Calculated properties

With RPBE at r2SCAN's lattice, we obtain for the phosphorus–tin complex (P_Si–Sn_Si) in low quartz (SiO2) (defect charge 0, C1 point symmetry) a mean P–O distance (defect P to 4 O neighbours) of 1.554 angstrom.